First-principles data

* PbSnO3 (lead metastannate) [Pnma], at p = 6 GPa: OFR2 (remark: doubtful: it includes the strain energy of another functional's geometry) enthalpy relative to the Fd-3m phase -158.1 meV atom⁻¹